1. tetragonal palladium difluoride, (001) facet, 3.5 Å thick film: SevenNet-l3i5 (machine-learned potential) γ_surf 0.39 J/m2
2. HfZrSi2 (Pmc2_1, #26), (010) facet, 5.3 Å thick film: PBE γ_surf 2.25 J/m2
3. TaNbTe8 (P422), (100) surface, 19.4 Å film: PET-MAD-S 1.6 (machine-learned potential) γ_surf 0.05 J/m2
4. molybdenum, (110) facet, 11.0 Å thick film: PBEsol (remark: doubtful: it includes the strain energy of another functional's geometry) γ_surf 3.19 J/m2; vs measured: Mo (Im-3m): mean surface energy = 2.6 J/m²
5. TiMoN2 (P-3m1, #164), (10-10) facet, 4.9 Å thick film: revPBE (remark: doubtful: it includes the strain energy of another functional's geometry) γ_surf 1.78 J/m2
6. orthorhombic ZnGeN2 (Pna21), (100) surface, 8.2 Å film: PET-OMAD-S (machine-learned potential) γ_surf 1.67 J/m2
7. wurtzite MgSe (P63mc), (11-20) surface, 8.4 Å film: revTPSS (remark: doubtful: it includes the strain energy of another functional's geometry) γ_surf 0.45 J/m2
8. MgCdZn2O4 (Amm2, #38), (010) facet, 11.8 Å thick film: r2SCAN γ_surf 2.58 J/m2
9. PdNiGe2 (Pmn21), (100) surface, 3.5 Å film: PBEsol γ_surf 1.29 J/m2
10. In3Ga2As3Sb2 (R3m), (11-20) surface, 6.6 Å film: PBE γ_surf 0.42 J/m2
11. γ-titanium monoaluminide, (110) facet, 8.0 Å thick film: r2SCAN γ_surf 1.81 J/m2
12. m-hafnium(IV) oxide, (010) facet, 10.4 Å thick film: PBEsol (remark: doubtful: it includes the strain energy of another functional's geometry) γ_surf 2.93 J/m2
13. ScAgGe (P-62m, #189), (10-10) facet, 9.8 Å thick film: PET-OMat-S (machine-learned potential) γ_surf 1.29 J/m2
14. fluorite-type lutetium dihydride (Fm-3m, #225), (110) facet, 5.3 Å thick film: r2SCAN (remark: doubtful: it includes the strain energy of another functional's geometry) γ_surf 1.36 J/m2
15. wurtzite aluminum monophosphide, (10-10) facet, 13.4 Å thick film: PBEsol γ_surf 0.88 J/m2
16. TaCo2Al (P4/mmm, #123), (110) facet, 5.9 Å thick film: PBEsol γ_surf 2.53 J/m2
17. Fe2Ni (Cmme, #67), (110) facet, 5.8 Å thick film: LDA (remark: doubtful: it includes the strain energy of another functional's geometry) γ_surf 3.14 J/m2
18. RbLuSe2 (R-3m, #166), (11-20) facet, 8.3 Å thick film: PBE+D3(BJ) (remark: doubtful: the cell isn't fully relaxed) γ_surf 0.68 J/m2
19. TaNbC (P3m1, #156), (11-20) facet, 6.2 Å thick film: PET-OMAD-S (machine-learned potential) γ_surf 3.38 J/m2
20. MoPb2 (P6_422, #181), (0001) facet, 7.6 Å thick film: MACE-MPA-0 (machine-learned potential) γ_surf -0.01 J/m2
21. EuIn2Bi2 (P-3m1), (10-10) surface, 9.2 Å film: PBEsol γ_surf 0.54 J/m2
22. Ta2W3Mo (Cmm2, #35), (010) facet, 9.1 Å thick film: PBEsol γ_surf 3.13 J/m2
23. Fe3Co (Pmma, #51), (100) facet, 7.9 Å thick film: MEAM (force field) γ_surf 2.37 J/m2
24. wurtzite magnesium telluride, (10-10) facet, 4.0 Å thick film: LDA (remark: doubtful: it includes the strain energy of another functional's geometry) γ_surf 0.35 J/m2
25. palladium, (111) facet, 11.4 Å thick film: PBE γ_surf 1.35 J/m2; vs measured: Pd (fcc, Fm-3m): mean surface energy = 2.1 J/m²
26. TaMo (Cmmm, #65), (010) facet, 14.0 Å thick film: LDA (remark: doubtful: it includes the strain energy of another functional's geometry) γ_surf 3.06 J/m2
27. Ni2PAs (P-6m2, #187), (11-20) facet, 5.2 Å thick film: PBE (remark: doubtful: it includes the strain energy of another functional's geometry) γ_surf 0.98 J/m2
28. W4Mo (R-3m), (0001) surface, 13.6 Å film: EAM (force field) γ_surf 3.34 J/m2
29. B2 CoFe, (110) facet, 12.1 Å thick film: PBE γ_surf 2.30 J/m2
30. GaAl2As3 (P3m1, #156), (11-20) facet, 8.0 Å thick film: PET-MAD-S 1.6 (machine-learned potential) γ_surf 0.79 J/m2
31. BaNi2As2 (C2/m, #12), (001) facet, 11.9 Å thick film: PET-OMat-S (machine-learned potential) γ_surf 0.50 J/m2
32. Zn3SSeTe (Cm, #8), (010) facet, 4.1 Å thick film: LDA (remark: doubtful: it includes the strain energy of another functional's geometry) γ_surf 0.47 J/m2